Crystal  Space group  Case  Theory  Result
C-type lanthanum(III) oxide  -  B_O  hybrid DFT (HSE06)  B–O nearest-neighbour bond length for charge +1 1.39 Å; B off-site displacement, q = +1 2.51 Å; B–O nearest-neighbour bond length for charge 0 1.44 Å; B off-site displacement, q = 0 1.93 Å; B–O nearest-neighbour bond length for charge -1 1.55 Å; B off-site displacement, q = -1 1.92 Å
cubic yttrium(III) oxide  #206  B_i  hybrid DFT (HSE06)  B–O nearest-neighbour bond length for charge -2 1.43 Å; B–O nearest-neighbour bond length for charge -3 1.49 Å